Computed values

Compound	Symmetry	Theory	Remark	Energy of mixing from CaZnSi and CaCdSi in the P63/mmc structure [meV/atom]
Ca4ZnCd3Si4	#44	PET-MAD-S 1.6 (machine-learned potential)	doubtful: the cell and its end members may not have kept one structure	8.375